Simulation summary

Hf2GaN (space group P63/mmc), (10-10) surface, 11.0 Å film / DFT (PBEsol) / work function: 3.94 eV
Cs2PdS2 (space group Immm) / HSE06 hybrid DFT / formation energy: -1.02 eV/atom
Ta2RuNiSi2 (space group R3m), neutral point defect V_Ta (next to 1 Ni and 3 Ru), 24-atom cell / r2SCAN meta-GGA / net spin moment of the cell: 0.926 μB / largest spin moment on one atom: 0.171 μB
Nb3B2 (space group P4/mbm), (101) surface, 7.2 Å film / r²SCAN+SOC / density of states within about 0.2 eV of the Fermi level: 0.510 states/eV per atom
monoclinic yttrium oxide, point defect Ge_O (site 3 of 5), 1 in 27 / DFT-LDA / net spin moment of the cell: 2 μB / largest spin moment on one atom: 0.541 μB
Ba2Ti6O13 (space group C2/m), point defect Y_Ba, 1 in 4 / r2SCAN meta-GGA (remark: doubtful: the result may have an error that comes from the set-up or the analysis) / mean distance from the doped site to its 11 nearest neighbours: 2.671 Å
SrCa4S5(010) surface (space group C2/m), 8.1 Å film / HSE06 hybrid DFT / calculated band gap: 3.27 eV
double perovskite strontium aluminum tantalate (space group Fm-3m) / HSE06 hybrid DFT / calculated widest gap near the Fermi level: 5.146 eV / calculated gap between filled and empty levels: 5.146 eV